First-principles data

At the r2SCAN level, C on O's site next to Ga on Al's site in α-Al2O3 (R-3c) (in its lowest form at each charge) (remark: not checked against measurements) shows a relaxation volume in charge state 0 of 8.2 Å3.

At the HSEsol level, a tantalum–scandium defect pair (Ta_Zr–Sc_Zr) in monoclinic zirconium oxide (in its lowest form at each charge) (remark: not checked against measurements) shows a relaxation volume in charge state 0 of -4.4 Å3, a strain derivative of the formation energy in charge state 0 under tensile biaxial strain in the (001) plane of 93 meV/% and a strain coefficient of the formation energy for uniaxial stress along [100], tension positive, charge state q = 0 of 23 meV/%.

According to r2SCAN, Br bound to a monovacancy in tantalum metal (Ta) (No. 229) (Br next to 11 Ta) (remark: rough, from a coarse k-mesh) has a defect relaxation volume of 2.7 Å3.

According to r2SCAN, interstitial Mo in C (Fd-3m) (in the lowest form on its migration path) (remark: this method missed its lab check) has a relaxation volume in charge state 0 of 23.2 Å3.

According to HSE06, Ti on Mg's site next to interstitial H in MgO (Fm-3m) (in its lowest form at each charge) (remark: not checked against measurements) has a relaxation volume in charge state 0 of 8.0 Å3.

At the HSE06 level, a hafnium–hafnium defect pair (Hf_Si–Hf_Si) in alpha-quartz silicon dioxide (No. 154) (in its lowest form at each charge) (remark: the pair may not be bound; not checked against measurements) shows a relaxation volume in charge state 0 of 43.1 Å3, a strain derivative of the formation energy in charge state 0 under tensile biaxial strain in the (001) plane of -169 meV/%, a strain derivative of the defect formation energy for uniaxial stress along [100] (tensile strain positive), charge state 0, minimum over defect orientations of -119 meV/% and a dE_f/dε for uniaxial stress ∥ [100] (ε > 0 in tension, q = 0, max. over orientations) of -58 meV/%.

At the DD-r²SCAN level, a bismuth atom occupying an indium lattice site (Bi_In) in indium(III) phosphide (InP) (in its lowest form at each charge) shows a relaxation volume in charge state 0 of 15.2 Å3, a strain derivative of the formation energy in charge state 0 under tensile biaxial strain in the (001) plane of -61 meV/% and a strain coefficient of the formation energy for uniaxial stress along [110], tension positive, charge state q = 0 of -30 meV/%.

At the r2SCAN level, Cl at a vacancy of Al near Al on Hf's site in HfAl (Cmcm) shows a defect relaxation volume (192-site supercell) of -2.3 Å3 and a shortest defect–Hf distance of 2.44 Å.

At the r2SCAN level, Cl trapped at a vacancy of Mo in Mo2C (Pbcn) (Cl next to 3 Mo and 4 C, host C displaced off the lattice sites) (remark: rough, from a coarse k-mesh) shows a defect relaxation volume of 5.0 Å3.

According to r2SCAN, Zn on Ga's site next to a vacancy of As in zinc-blende GaAs (F-43m) (in its lowest form at each charge) has a relaxation volume in charge state 0 of -10.4 Å3, a biaxial strain coefficient of the defect formation energy ((001) plane, tensile positive), lowest value over all orientations, charge state 0 of 27 meV/%, a (dE_f/dε_∥)_max over orientations, (001) biaxial strain, tension positive, q = 0 of 107 meV/%, a strain derivative of the defect formation energy for uniaxial stress along [110] (tensile strain positive), charge state 0, minimum over defect orientations of 4 meV/% and a dE_f/dε for uniaxial stress ∥ [110] (ε > 0 in tension, q = 0, max. over orientations) of 101 meV/%.

At the HSE06 level, Be on Ga's site next to a vacancy of Ga in wurtzite GaN (P63mc) (in its lowest form at each charge) (remark: the pair may not be bound; not checked against measurements) shows a relaxation volume (charge state -3, electron reservoir at the VBM) of -2.1 Å3, a trace of the relaxation volume tensor for q = -3, EF at the CBM of -20.4 Å3, a dE_f/dε_∥ ((001) biaxial strain, tension positive, charge state -3, EF = E_VBM) of 94 meV/%, a minimum ∂E_form/∂ε over orientations, uniaxial tension along [100] with lateral relaxation, charge state -3, Fermi level at Ev of 20 meV/% and a formation energy change per unit tensile strain under [100] uniaxial stress, highest value over orientations, q = -3, EF at the valence band maximum of 45 meV/%.

At the r2SCAN level, sulfur hopping between interstitial positions in titanium monosilicide (TiSi) (No. 62) (at the highest saddle for diffusion in three dimensions, S next to 2 Si and 3 Ti) (remark: rough, from a coarse k-mesh) shows a defect relaxation volume of 23.7 Å3.